Simulation summary

Q: What does PW6B95-D3(BJ)//ωB97X-D3(BJ) give for the oxidative addition RhCl(CO)2(g) + N2H4(g) → Rh(NH2)2Cl(CO)2(g) (remark: the same calculation in ωB97M-V missed its lab check on transition metals' reaction enthalpies)?
A: The enthalpy of reaction at 298 K is -27.6 kJ/mol.

Task: estimate the r2SCAN-D4//PBE0-D3(BJ) result for the gas-phase reaction Se(NiPr2)2 → Se(NHiPr)(NiPr2) + propene (remark: not checked against measurements).
Answer: reaction enthalpy at 298 K 57.7 kJ/mol

Q: What does PBE0-D3(BJ) give for the gas-phase reaction Rh(iPr-amd)(cod) + H2 → RhH(cod) + HiPr-amd (cod: 1,5-cyclooctadiene, iPr-amd: N,N'-diisopropylacetamidinato) (remark: not checked against measurements)?
A: The reaction enthalpy at 298 K is 129.6 kJ/mol and the ΔrS(298 K, 1 bar) is 92 J/(mol K).

Q: What does r2SCAN-D4//ωB97X-D3(BJ) give for the gas-phase reaction MoOF4 + HI → MoOF3I + HF (remark: the same calculation in ωB97M-V missed its lab check on transition metals' reaction enthalpies)?
A: The enthalpy of reaction at 298 K is 28.3 kJ/mol.

Q: What does ωB97M-V//PBE0-D3(BJ) give for the gas-phase reaction SiCl3OCH(CH2N(CH3)2)(CH3) → SiCl3OCH(CH2NCH3)(CH3) + CH3 (remark: not checked against measurements)?
A: The reaction enthalpy at 298 K is 322.6 kJ/mol.

Q: What does ωB97M-V//ωB97X-D3(BJ) give for the gas-phase abstraction Pt(MeCp)(CH3)3 + CH3 → Pt(MeCp)(CH2)(CH3)2 + CH4 (remark: this method missed its lab check on transition metals' reaction enthalpies)?
A: The enthalpy of reaction at 298 K is -21.4 kJ/mol, the ΔG_rxn (100 °C, 1 bar) is -20.0 kJ/mol, the ΔG_rxn (200 °C, 1 bar) is -19.8 kJ/mol, the ΔG_rxn (300 °C, 1 bar) is -19.5 kJ/mol and the ΔG_rxn (400 °C, 1 bar) is -19.3 kJ/mol.

Task: estimate the ωB97M(2)//PBE0-D3(BJ) result for the gas-phase reaction Al(C2H5)2F → Al(C2H5)(CH2)F + CH3 (remark: not checked against measurements).
Answer: reaction enthalpy at 298 K 348.9 kJ/mol

Q: What does ωB97M-V//ωB97X-D3(BJ) give for TaI5 + Al(CH3)3 → Ta(CH3)I4 + Al(CH3)2I (gas-phase ligand exchange) (remark: not checked against measurements)?
A: The enthalpy of reaction at 298 K is -41.2 kJ/mol, the ΔG_rxn (100 °C, 1 bar) is -49.3 kJ/mol, the ΔG_rxn (200 °C, 1 bar) is -51.9 kJ/mol, the ΔG_rxn (300 °C, 1 bar) is -54.5 kJ/mol and the ΔG_rxn (400 °C, 1 bar) is -57.3 kJ/mol.

Q: What does ωB97M(2)//PBE0-D3(BJ) give for the gas-phase reaction Si2H6 → 2 SiH3 (remark: not checked against measurements)?
A: The reaction enthalpy at 298 K is 321.1 kJ/mol.

Task: estimate the r2SCAN-D4//ωB97X-D3(BJ) (ωB97X-V for some structures) result for the gas-phase reaction Ru(dmbd)(CO)2 + C6H5OH → RuH(OC6H5)(dmbd)(CO)2 (second reactant: a molecular model of a phenolic hydroxyl; surface modeled: an oxidised carbon mask, or a resist; dmbd: 2,3-dimethylbutadiene) (remark: not checked against measurements).
Answer: enthalpy of reaction at 298 K -21.5 kJ/mol

Task: estimate the PBE0-D3(BJ) result for the gas-phase reaction MoO2Br2 + NH3 → MoO2Br(NH2) + HBr (remark: not checked against measurements).
Answer: reaction enthalpy at 298 K 49.3 kJ/mol and ΔrS(298 K, 1 bar) 2 J/(mol K)

Task: estimate the rev-vdW-DF2//PBE0-D3(BJ) result for the gas-phase reaction WO2I2 → WOI2 + O (remark: not checked against measurements).
Answer: reaction enthalpy at 298 K 737.9 kJ/mol

Task: estimate the PBE0-D3(BJ) result for the gas-phase reaction CH3CH(CH3)NCHCHO → CH3C(CH3)NCHCHO + H (remark: not checked against measurements).
Answer: reaction enthalpy at 298 K 298.8 kJ/mol and entropy change of the reaction at 298 K and 1 bar 124 J/(mol K)

Q: What does RPBE//PBE0-D3(BJ) give for the gas-phase reaction Si(CH3)3(OC(CH3)(CHC(CH3)(O))) → Si(CH3)3(OC(CH2)(CHC(CH3)(O))) + H (remark: not checked against measurements)?
A: The reaction enthalpy at 298 K is 344.9 kJ/mol.

Task: estimate the r2SCAN-D4//ωB97X-D3(BJ) result for the gas-phase protolysis Al(CH3)3 + HCl → Al(CH3)2Cl + CH4.
Answer: enthalpy of reaction at 298 K -178.6 kJ/mol

Task: estimate the RPBE//PBE0-D3(BJ) result for the gas-phase reaction Al(EtCp)(CH3)2 → Al(CH3)2 + EtCp (remark: not checked against measurements).
Answer: reaction enthalpy at 298 K 255.5 kJ/mol

Task: estimate the CCSD(T)//PBE0-D3(BJ) result for the gas-phase reaction Ga(NEtMe)3 + H2O → Ga(NEtMe)2(OH) + HNEtMe (remark: not checked against measurements).
Answer: reaction enthalpy at 298 K -25.7 kJ/mol

Task: estimate the PBE0-D3(BJ) result for the gas-phase reaction WO2Cl2 + HF → WO2FCl + HCl.
Answer: reaction enthalpy at 298 K 3.3 kJ/mol and ΔrS(298 K, 1 bar) 8 J/(mol K)

Q: What does r2SCAN-D4//PBE0-D3(BJ) give for the gas-phase reaction Mo(NEt2)6 → Mo(NHEt)(NEt2)5 + C2H4 (remark: not checked against measurements; a species has a lower, rearranged form)?
A: The reaction enthalpy at 298 K is 45.9 kJ/mol.

Task: estimate the rev-vdW-DF2//PBE0-D3(BJ) result for the gas-phase reaction Al(CH2CHCH2)(N(CH3)2)2 → Al(CH2CHCH2)(N(CH3)2) + N(CH3)2 (remark: not checked against measurements).
Answer: reaction enthalpy at 298 K 348.4 kJ/mol

Q: What does rev-vdW-DF2//PBE0-D3(BJ) give for the gas-phase reaction MoO2Br2 → MoO2Br + Br (remark: not checked against measurements)?
A: The reaction enthalpy at 298 K is 369.6 kJ/mol.

Q: What does PBE0-D3(BJ) give for the gas-phase reaction W(NtBu)2Et2 → W(NtBu)2HEt + C2H4 (remark: not checked against measurements)?
A: The reaction enthalpy at 298 K is 128.2 kJ/mol and the ΔrS(298 K, 1 bar) is 152 J/(mol K).

Q: What does ωB97M(2)//PBE0-D3(BJ) give for the gas-phase reaction ZnMe(NHtBu) → ZnMe(NH2) + Me2C=CH2 (remark: not checked against measurements)?
A: The reaction enthalpy at 298 K is 66.1 kJ/mol.

Q: What does r2SCAN-D4//PBE0-D3(BJ) give for the gas-phase reaction Ir(allyl)(chd) + NH3 → Ir(NH2)(chd) + propene (chd: 1,3-cyclohexadiene) (remark: not checked against measurements)?
A: The reaction enthalpy at 298 K is 42.0 kJ/mol.

Q: What does ωB97M-V//PBE0-D3(BJ) give for the gas-phase reaction TiCp2Cl2 + H2O → TiCp2Cl(OH) + HCl (remark: not checked against measurements)?
A: The reaction enthalpy at 298 K is 42.0 kJ/mol, the ΔrG (298 K, 1 bar) is 42 kJ/mol, the ΔrG (500 K, 1 bar) is 42 kJ/mol and the ΔrG (700 K, 1 bar) is 41 kJ/mol.

Task: estimate the PW6B95-D3(BJ)//ωB97X-D3(BJ) result for the gas-phase reaction CoCp(CO)2 + Si(OH)4 → Co(OSi(OH)3)(CO)2 + CpH (second reactant: a molecular model of a silanol, in a model with no Si-H; surface modeled: silica) (remark: not checked against measurements; the new group bends back onto the metal, which a surface may not allow).
Answer: enthalpy of reaction at 298 K 91.5 kJ/mol

Task: estimate the ωB97M-V//ωB97X-D3(BJ) result for the gas-phase ligand exchange Al(CH3)2Cl + Zn(C2H5)2 → Al(C2H5)(CH3)Cl + Zn(C2H5)(CH3) (remark: not checked against measurements).
Answer: enthalpy of reaction at 298 K -4.2 kJ/mol, ΔG_rxn (100 °C, 1 bar) -5.2 kJ/mol, ΔG_rxn (200 °C, 1 bar) -5.5 kJ/mol, ΔG_rxn (300 °C, 1 bar) -5.9 kJ/mol and ΔG_rxn (400 °C, 1 bar) -6.2 kJ/mol

Task: estimate the CCSD(T)//PBE0-D3(BJ) result for the gas-phase reaction Rh(CH2CHCH2)3 → Rh(CH2CHCH2) + CH2CHCH2CH2CHCH2 (remark: not checked against measurements).
Answer: reaction enthalpy at 298 K 233.0 kJ/mol

Task: estimate the ωB97M-V//ωB97X-D3(BJ) result for the gas-phase ligand exchange Ga(CH3)3 + AlI3 → Ga(CH3)2I + Al(CH3)I2 (remark: not checked against measurements).
Answer: enthalpy of reaction at 298 K -29.2 kJ/mol, ΔG_rxn (100 °C, 1 bar) -38.6 kJ/mol, ΔG_rxn (200 °C, 1 bar) -41.4 kJ/mol, ΔG_rxn (300 °C, 1 bar) -44.2 kJ/mol and ΔG_rxn (400 °C, 1 bar) -47.0 kJ/mol

Q: What does ωB97M-V//ωB97X-D3(BJ) give for gas-phase abstraction from SnCl4 by atomic hydrogen to form SnCl3 and HCl?
A: The enthalpy of reaction at 298 K is -84.4 kJ/mol, the ΔG_rxn (100 °C, 1 bar) is -105.6 kJ/mol, the ΔG_rxn (200 °C, 1 bar) is -111.2 kJ/mol, the ΔG_rxn (300 °C, 1 bar) is -116.4 kJ/mol and the ΔG_rxn (400 °C, 1 bar) is -121.4 kJ/mol.

Q: What does r2SCAN-D4//PBE0-D3(BJ) give for the gas-phase reaction SnH3(NEtMe) → SnH2 + HNEtMe (remark: not checked against measurements)?
A: The reaction enthalpy at 298 K is 71.9 kJ/mol.

Q: What does PW6B95-D3(BJ)//ωB97X-D3(BJ) give for the gas-phase reaction Hf(CH3)2Cp2 + SiF(OSiH3)3 → Hf(CH3)Cp2F + Si(CH3)(OSiH3)3 (second reactant: a molecular model of a fluoride; surface modeled: silica) (remark: not checked against measurements)?
A: The enthalpy of reaction at 298 K is -73.4 kJ/mol.